Computed values

When vanadium hemicarbide (V2C) (Pnma) is calculated with SevenNet-l3i5 (machine-learned potential), the bulk modulus is 237 GPa.

When platinum(IV) selenide (PtSe2) (R-3m) is calculated with vdW-DF2, the bulk modulus is 32 GPa.

We ran PET-OMat-S (machine-learned potential) on L12 Ni3Sn (Pm-3m) and found that its bulk modulus is 163 GPa.

When ZnAl4As4Te (R3m) is calculated with MACE-MPA-0 (machine-learned potential), the bulk modulus is 72 GPa.

When HgCdTe2 (P63mc) is calculated with PBEsol, the bulk modulus is 41 GPa.

We ran r²SCAN on Ca2MgO3 (P-3m1) and found that its bulk modulus is 129 GPa.

When Li5Ge (R32) is calculated with MACE-MPA-0 (machine-learned potential) (remark: doubtful: the cell is unstable against strain in DFT), the bulk modulus is 25 GPa.

We ran PET-OMAD-S (machine-learned potential) on SrNa2S2 (I4/mmm) (on the lattice of SrAg2S2) and found that its bulk modulus is 60 GPa.

We ran HISS on L12 Ni3Ge and found that its bulk modulus is 223 GPa.

When VCu5 (Cmmm) is calculated with MACE-MPA-0 (machine-learned potential), the bulk modulus is 128 GPa.

We ran r²SCAN on Ta3Pb (I-42m) and found that its bulk modulus is 150 GPa.

We ran MACE-MPA-0 (machine-learned potential) on Ir8Li3ZnGe4 (I4/mmm) (fixed Co8Li3ZnGe4 cell) and found that its bulk modulus is 402 GPa.

When AuGaBrI3 (P1) is calculated with PET-OMat-S+D3(BJ) (machine-learned potential), the bulk modulus is 12 GPa.

When Ti2Te (P63/mmc) is calculated with AM05, the bulk modulus is 103 GPa.

We ran PBEsol on palladium monosulfide (PdS) (P6_3/mmc) (remark: doubtful: the cell is unstable against strain in DFT) and found that its bulk modulus is 149 GPa.

We ran PBEsol on LuCdSn2 (P4/nmm) and found that its bulk modulus is 69 GPa.

When ZrMnIrGe (F-43m) is calculated with HISS, the bulk modulus is 220 GPa.

When TaTiPt10 (C2/m) is calculated with EAM (force field), the bulk modulus is 233 GPa.

When Cd2Si (Fm-3m) is calculated with PET-OMAD-S (machine-learned potential), the bulk modulus is 64 GPa.

When Cs2CuSnTeSe3 (Cm) is calculated with MACE-MPA-0 (machine-learned potential), the bulk modulus is 16 GPa.

When MnRu4Pb3 (I4/mmm) is calculated with MACE-MPA-0 (machine-learned potential), the bulk modulus is 162 GPa.

When AuPbAs (P2_13) is calculated with PBEsol, the bulk modulus is 77 GPa.

We ran PBEsol on Nb4Au3 (P6/mmm) and found that its bulk modulus is 201 GPa.

When Ca2LaPO6 (P2_1/c) is calculated with MACE-MPA-0 (machine-learned potential), the bulk modulus is 131 GPa.